At the PET-OMAD-S+D3(BJ) (machine-learned potential) level, TiSn4S5Se5 in Cm (remark: doubtful: it relaxed to a cell whose proportions differ from the given one's by over 8%; without LO-TO splitting) shows a top zone-centre optical mode of 339 1/cm.

At the SevenNet-l3i5 (machine-learned potential) level, CsLiCdO2 in P-1 (remark: without LO-TO splitting) shows a top zone-centre optical mode of 467 1/cm.

According to PET-OMAD-S (machine-learned potential), Nb5Ru6Pt in Immm (remark: without LO-TO splitting) has a top zone-centre optical mode of 253 1/cm.

According to DFT-PBEsol, YSc2Pd3 in P4/mmm (remark: without LO-TO splitting) has a top zone-centre optical mode of 257 1/cm.

At the PET-MAD-S 1.6+D3(BJ) (machine-learned potential) level, Na4TlI5 in Immm (remark: without LO-TO splitting) shows a top zone-centre optical mode of 163 1/cm.

At the PET-MAD-S 1.6 (machine-learned potential) level, PtCu3Zn in C2/m (remark: without LO-TO splitting) shows a top zone-centre optical mode of 222 1/cm.

According to PET-OMAD-S (machine-learned potential), Y8Al in I4/mmm (remark: without LO-TO splitting) has a top zone-centre optical mode of 190 1/cm.

According to DFT-PBEsol, Mn2Zr2CGe2 in I4/mmm (remark: without LO-TO splitting) has a top zone-centre optical mode of 645 1/cm.

According to DFT-PBEsol, Nb5In2 in C2/m (remark: without LO-TO splitting) has a top zone-centre optical mode of 229 1/cm.

According to PET-OMat-S (machine-learned potential), Pb5SSe4 in I4/m (remark: without LO-TO splitting) has a top zone-centre optical mode of 157 1/cm.

At the rev-vdW-DF2 level, Li2PdI6 in P-31m (remark: without LO-TO splitting) shows a top zone-centre optical mode of 261 1/cm.

According to DFT-PBEsol, Pb2Sn2SeTe3 in R-3m (remark: without LO-TO splitting) has a top zone-centre optical mode of 134 1/cm.